{"compound": "Ru(CO)4 adsorbed on Al-terminated RuAl(100) precovered with 5.6 CH3 per nm²", "system": "1.07 nm² cell", "method": "rev-vdW-DF2", "remark": "the layer rearranges into a higher form than its reference, and a lower one may exist", "d_min(Ru–Al), adsorbate Ru to surface Al [Å]": 2.59, "minimum Ru-Ru bond length between adsorbate and surface [Å]": 3.13, "d_min(C–Ru), adsorbate C to surface Ru [Å]": 2.03, "d_min(C–Al), adsorbate C to surface Al [Å]": 2.13, "d_min(O–Al), adsorbate O to surface Al [Å]": 1.89, "maximum Ru–C bond distance in the adsorbate [Å]": 2.26}
{"compound": "amorphous In-Ga-Zn oxide (In:Ga:Zn = 5:1:3)", "system": "O atom (bonded to 2 In and 2 Zn; 3.36 Å from the defect) at an O vacancy with one H 3.7 Å away (charge +1; as H on metal; the missing O was bonded to 3 In and 1 Zn; the metals nearest to the vacant site are Zn at 1.6 Å, In at 2.1 Å, In at 2.6 Å, Zn at 3.0 Å and In at 3.0 Å)", "method": "HSE06 on r²SCAN geometries", "remark": "such values missed their lab check; a learned potential made the glass", "nuclear quadrupole coupling constant C_Q of ¹⁷O [MHz]": 1.44}
{"compound": "ZB GaAs", "system": "Ta(Ga) defect, spin magnetic moments of 1 and 2 μB in charge states +1 and 0, respectively", "method": "HISS", "remark": "such values missed their lab check", "photoluminescence linewidth at 0 K for recombination of a conduction-band electron with the defect in charge state +1 [eV]": 0.12, "photoluminescence linewidth at 0 K for recombination of a valence-band hole with the defect in charge state 0 [eV]": 0.12}
{"compound": "Q³ α-cristobalite SiO2(101) surface (4.9 SiOH nm⁻²)", "system": "band of the rock of CH3 bonded to Al (mixed with the motion of the slab's own bonds; the higher in wavenumber of 2 such; 2 modes per cell) at the reacting site after the step Hf-O-H* + AlMe3 → Hf-O-AlMe2* + CH4 (earlier: HfCl4 binds at O-H and loses Cl as HCl, then H2O replaces the grafted group's Cl with OH, releasing HCl (three times)), simulation cell of 1.6 nm²", "method": "r²SCAN+rVV10", "remark": "not checked against measurements; the product may have lower forms; less sure, as it couples to atoms that were held", "surface-normal component of the infrared intensity per cell [km/mol]": 58}
{"compound": "gas-phase dissociative ionization e⁻ + Al(OH)(Me-amd)2 → Al(Me-amd)2⁺ + OH + 2 e⁻", "system": "Me-amd: N,N'-dimethylacetamidinato", "method": "ωB97M-V//ωB97X-D3(BJ)", "remark": "not checked against measurements", "thermochemical threshold E_th(0 K) [eV]": 9.21}
{"compound": "SF6/In0.5Ga0.5As(110), clean surface", "system": "coverage 0.69 per nm², reacted: split into SF3 (unbound), F (on In), F (on As) and F (on Ga), 3 S-F bonds opened", "method": "HSE06-D3//r²SCAN+rVV10", "remark": "the same calculation in r2SCAN+rVV10 missed its lab check; the alloy is an ordered stand-in; other products may be lower", "ΔE_ads, reactive, from the gas phase (exothermic < 0) [eV]": -2.26}
{"compound": "atomic N adsorbed on fluorinated MgO(111), with 13.1 bridging F per nm²", "system": "1.09/nm² coverage", "method": "RPBE-D3//r²SCAN+rVV10", "remark": "not checked against measurements", "E_ads (negative for stable adsorption) [eV]": -0.08, "E_ads (vs. ½ N2) [eV]": 4.98}
{"compound": "monoclinic HfO2", "space_group": "P21/c", "system": "Zr on Hf's site next to a vacancy of O, charge -1, spin 1/2, on the O site with 4 Hf at a mean 2.20 Å, about C1 symmetry, nucleus: Hf with 7 O at 2.04 to 2.25 Å, 5.74 Å from the atom with the most spin", "method": "PBEsol on HSE06 geometries", "remark": "hardly checked against measurements for such a metal; the orbital term is left out, and may be large; the isotropic part lacks core polarization", "A_iso(¹⁷⁷Hf) [MHz]": 19.6, "dipolar ¹⁷⁷Hf hyperfine coupling constant T (A∥ = a_iso + 2T) [MHz]": -0.48}
{"compound": "aqueous conversion of [Ba(C10H12N2O8)(H2O)2]²⁻ (roughly dodecahedral, singlet, ligand bound by 2 amine N and 4 carboxyl O) to [Ba(C10H12N2O8)]²⁻ (pentagonal pyramidal, singlet, ligand bound by 2 amine N and 4 carboxyl O)", "system": "balanced by liquid water; ligand, in any protonation state: ethylenediaminetetraacetate", "method": "r²SCAN-D4/SMD//B3LYP-D4 with no outer waters", "remark": "not checked against measurements", "Gibbs energy change under standard-state conditions at 25 °C [kJ/mol]": 3.4}
{"compound": "clausthalite (PbSe)", "system": "W(Pb) defect", "method": "r²SCAN+rVV10", "shortest W–Se bond length, q = +1 [Å]": 2.64, "displacement of W from the lattice site in charge state +1 [Å]": 0.05}
{"compound": "amorphous InGaZnO4", "system": "O atom (bonded to 3 In and 1 Ga; 3.61 Å from the defect) at an O vacancy with one H 2.3 Å away (charge -1; as H on metal; the missing O was bonded to 3 In and 1 Ga; the metals nearest to the vacant site are In at 1.9 Å, In at 1.9 Å, Ga at 2.1 Å, In at 2.6 Å and Ga at 3.6 Å)", "method": "LAK on r²SCAN geometries", "remark": "such values missed their lab check; a learned potential made the glass; it may ionize in a larger cell; metals trap two of the electrons, and in HSE06 such forms are almost never as stable as charge +1", "nuclear quadrupole coupling constant C_Q of ¹⁷O [MHz]": -2.40}
{"compound": "the reaction HfNBr3* → HfNBr2* + Br* on Hf/N-terminated HfN(100)", "method": "harmonic transition-state theory on rev-vdW-DF2", "remark": "this method missed its lab check on barriers", "log₁₀ of the forward rate constant k_f (s⁻¹) at 200 °C": 7.7, "log₁₀ of the forward rate constant k_f (s⁻¹) at 300 °C": 8.6, "log₁₀ of the forward rate constant k_f (s⁻¹) at 400 °C": 9.2, "log10 of the reverse rate coefficient in s⁻¹ per surface site at 300 °C, for unit coverages of the reacting species": 10.5}
{"compound": "the aqueous cleavage of the Si-O bond of Si(OH)3-OPO(OH)2 (a cluster model of phosphosilicate glass) by HF with H3PO4", "system": "3 further explicit waters, etchant at 1 mol/L, its parts already together, an alternative to the lowest path found, associative path", "method": "r²SCAN-D4/SMD//B3LYP-D4", "remark": "this method missed its lab check", "Gibbs free energy barrier at 25 °C (largest rise from the reactants or any preceding minimum) [kJ/mol]": 45.1}
{"compound": "Ta + Hg system (two neutral atoms in free space)", "system": "energies in the center-of-mass system, collision at zero impact parameter, lowest state found", "method": "scalar-relativistic ωB97M-V", "remark": "not checked against measurements; lacks spin-orbit coupling, which matters here", "classical turning point at 1 eV [Å]": 2.349, "classical turning point at 3 eV [Å]": 2.129, "classical turning point at 10 eV [Å]": 1.842, "classical turning point at 30 eV [Å]": 1.559, "classical turning point at 100 eV [Å]": 1.262}
{"compound": "ScBr adsorbate on a Sc/Si-terminated ScSi(010) slab (bulk axes c < a < b)", "method": "rev-vdW-DF2", "remark": "this method missed its lab check", "formation energy relative to Sc(s), HBr(g) and H2(g) [eV]": -1.78}
{"compound": "near-interface V_O in a Hf0.5Zr0.5O2/SiO2/Si(001) heterostructure", "system": "2.6 Å inside the a-SiO2 layer, measured from interface 4 at the lower Si (001) face, site with 2 Si neighbours", "method": "r2SCAN meta-GGA", "remark": "one site in one model; shallow levels aren't counted; includes a wider rearrangement of the stack", "stable charge state throughout the Si band gap [e]": 0.00}